Simulation summary

We ran r²SCAN+rVV10 on a-Ge32P12Te18S38 (remark: a learned potential made the glass; its conductivities tend to be high) and found that its 300 K min. thermal conductivity (Cahill-Pohl) is 0.37 W m⁻¹ K⁻¹, its Cahill–Pohl κ_min in the high-temperature limit is 0.37 W m⁻¹ K⁻¹, its longitudinal sound velocity is 2.87 km/s and its transverse sound velocity is 1.62 km/s.